Calculated properties

Q: What does r2SCAN+rVV10 give for a surface Si atom (bonded to 2 Si and 4 Ti, and to Ge of the adsorbate; level with the adsorbate-free surface's top heavy atom; one of 2 alike) beside reacted GeCl4 (split into Ge (on Si) and 4 × Cl (on Ti)) on clean C54-TiSi2(001) (adsorbed at an areal density of 0.64/nm²) (remark: the thin slab distorts; the surface is metastable, as it has a lower form; other products may be lower)?
A: The minimum Si–Si bond length is 2.52 Å, the Si-Si bond length (max) is 2.59 Å, the shortest Si–Ti bond is 2.59 Å, the largest bonded Si–Ti distance is 2.93 Å and the surface–adsorbate Si–Ge bond length is 2.48 Å.